r²SCAN gives GaIn3As4 (P3m1) an enthalpy of formation of -0.37 eV per atom.

HSE06 gives the (11-20) surface of W3VCN3 (P3m1) (thickness t = 4.3 Å) (remark: doubtful: it includes the strain energy of another functional's geometry) a surface energy γ of 3.02 J/m^2.

BEEF-vdW gives an indium-for-lead substitution (In_Pb) (site 1 of 2) in Pb3S2Te (C2/c) (site fraction 1/18) a calculated E_LUMO − E_HOMO of 0.000 eV.

HISS gives the (11-20) surface of strontium metatantalate (SrTa2O6) (P-31m) (thickness t = 5.3 Å) (remark: doubtful: it includes the strain energy of another functional's geometry) a surface energy γ of 0.84 J/m^2.

HSE06 gives LuHOSe (P21/m) a calculated bandgap energy of 3.18 eV.

EAM (force field) predicts that Mo3Ti4 (R-3m) (remark: without LO-TO splitting) has an ω_max(Γ) of 284 1/cm.

PBEsol predicts that the (100) surface of CaPdPtGe2 (P4/nmm) (6.5 Å film) (remark: doubtful) has a DOS near E_F (about ±0.2 eV) of 0.568 states/eV per atom.

PET-MAD-S 1.6 (machine-learned potential) gives a tin-for-zinc substitution (Sn_Zn) in ilmenite-type zinc metagermanate (site fraction 1/8) a substitutional energy of 2.73 eV.

LDA predicts that the (100) surface of La5PAs4 (Immm) (thickness t = 6.5 Å) has a DOS near E_F (about ±0.2 eV) of 0.521 states/eV per atom.

r²SCAN gives the (11-20) surface of Rh3Co4 (R-3m) (3.9 Å film) an E_vac − E_F of 4.41 eV.

vdW-DF-cx gives a (111) surface slab of GaTi3 (ca. 9 Å thick, outermost gallium exchanged for gold) a magnetic moment per atom of 0.14 μB per atom.

HSE06 predicts that the (11-20) surface of AlCrF6 (R-3) (thickness t = 5.0 Å) has a magnetic moment per atom of 0.38 μB per atom.